DFT results

Compound, Space group, System, Method, Remark, Result, measured
GaAl4As4Sb, R3m, -, PET-MAD-S 1.6 (machine-learned potential), -, ΔEf -0.51 eV per atom, -
L12 AlCu3, -, -, EAM (force field), -, Hill-averaged shear modulus GH 56.21 GPa; VRH Young's modulus 150.4 GPa; mixing energy relative to Al and Cu in the Fm-3m structure -236.5 meV/atom; νH 0.338; vL (polycrystal) 5.524 km/s; transverse elastic wave velocity in the polycrystal 2.730 km/s, "AlCu3 (bcc, Im-3m): Young's modulus 81.4 GPa (polycrystal, 873 K)"
In5P3As2, I-4m2, -, PBE, -, C44 37.51 GPa; νH 0.280; empirically estimated Vickers hardness 4.290 GPa; vL (polycrystal) 4.350 km/s; transverse elastic wave velocity in the polycrystal 2.406 km/s; Debye temperature ΘD from the average sound velocity 264.0 K, -
Mg2Pb, P-3m1, -, r²SCAN, -, cell length a 3.380 angstrom; c lattice constant 7.632 angstrom, -
cubic MnZrF6, "Fm-3m, no. 225", -, r²SCAN, -, highest spin magnetic moment among all atomic sites 4.634 μ_B, -
ZnSiN2(11-20) surface, "P3m1, no. 156", 4.6 Å thick, HSE06@PBE, -, calculated lowest direct band-gap energy E_dir 2.491 eV, -
ordered Ge0.25Si0.75(11-20) surface, "R3m, no. 160", H-terminated 3.9 Å slab, PBEsol, -, nucleus-to-nucleus film thickness excluding hydrogen atoms 1.949 angstrom; smallest separation between two non-hydrogen atoms 2.340 angstrom, -
SrF2, I4/mmm, "Pb substituting for Sr, under -2.25% of biaxial strain in the (001) plane, 1 in 8", r²SCAN, doubtful: it includes the strain energy of another functional's geometry, substitution energy 5.05 eV, -
1T'-MoTe2, -, "neutral vacant tellurium site (Va_Te) (site 1 of 4), 24-atom simulation cell", PBE+D3(BJ), -, DOS near EF (about ±0.4 eV) 0.447 states/eV per atom, -
ordered Ge0.5Si2.5N4, "I-4, no. 82", "neutral vacant silicon site (Va_Si) (site 2 of 2), 28-atom simulation cell", PBEsol, -, net spin magnetization integrated over the cell 4 μ_B; highest spin magnetic moment among all atomic sites 0.426 μ_B, -
Laves phase CsBi2, Fd-3m, "neutral Cs vacancy, 24-atom cell", WC, doubtful, DOS near EF (about ±0.4 eV) 0.385 states/eV per atom, -
VCoSi(110) surface, "F-43m, no. 216", 9.6 Å thick, PBE, -, E_vac − E_VBM 4.43 eV, -
HfZr2VN4, "Cmmm, no. 65", -, HSE06, -, calculated band gap 0.00 eV, -
Y3In2N5, "R-3m, no. 166", -, PET-OMat-S (machine-learned potential), -, atomic volume 14.0 Å^3/atom, -
BC2N, "Pmm2, no. 25", "neutral nitrogen-on-boron antisite (N_B), supercell size: 32 atoms, reference: pure elements", revTPSS, doubtful: it includes the strain energy of another functional's geometry, formation energy E_f 6.41 eV, -
TaWMo, "Amm2, no. 38", -, vdW-DF-cx, -, calculated band gap 0.00 eV, -
wulfenite (PbMoO4), -, "(001) surface, 9.0 Å thick", r²SCAN+rVV10, -, surface energy per unit area 0.51 J/m^2, -
LiGaAsI(11-20) surface, "R3m, no. 160", 6.2 Å thick, HSE06@PBE, -, conduction band minimum below the vacuum level 3.89 eV, -
beta-Ga2Se3(010) surface, "Cc, no. 9", 5.8 Å thick, PET-OMat-S (machine-learned potential), -, surface energy per unit area 0.27 J/m^2, -
ordered W0.25Mo0.75, "P4/mmm, no. 123", -, PBEsol, -, DOS near EF (about ±0.2 eV) 0.554 states/eV per atom, -
HfZr7C5N3, Cm, -, PET-OMat-S (machine-learned potential), -, atomic volume 12.6 Å^3/atom, -
TiNbRu4Al2, "R-3m, no. 166", -, PBE, -, cell length a 4.342 angstrom; c lattice constant 21.25 angstrom, -
ordered In0.5Al0.5N(11-20) surface, "P3m1, no. 156", 8.3 Å thick, r²SCAN, -, surface energy per unit area 1.49 J/m^2, -
CdHgSeTe, P3m1, "(11-20) surface, 6.7 Å film", PBE, -, conduction band minimum below the vacuum level 4.07 eV, -